We ran DD-PBE0 on HSE06 geometries on a vacancy–carbon defect pair (Va_Ge–C_Ge) in germanium (at the measured lattice, charge -2, spin 1, about Cs symmetry, nucleus: Ge with 4 Ge at 2.44 to 2.48 Å, 3.55 Å from the atom with the most spin) and found that its net spin on the atom (in its Voronoi cell) is 0.036 electrons.